Simulation summary

With r2SCAN, we obtain for a Ga atom (bonded to 4 O; 3.38 Å from the defect) at an O vacancy holding two H (charge +2; as one H on metal and a hydroxyl; the missing O was bonded to 2 In and 1 Zn; nearest metals In at 2.0 Å, In at 2.3 Å, Zn at 2.7 Å, Ga at 3.4 Å and Ga at 3.6 Å) in amorphous InGaZnO4 (remark: such values missed their lab check; a learned potential made the glass; the structure isn't a minimum in HSE06; the sign means little, as η is near 1) a ⁷¹Ga quadrupole coupling C_Q (eQV_zz/h) of 13.6 MHz and a ηQ of 0.97.